formula  symmetry  method  enthalpy of mixing ΔH_mix from the F4̄3m end members InP and AlP [meV/atom]
Al₃InP₄  P4̄3m  PET-OMAD-S (machine-learned potential)  9.761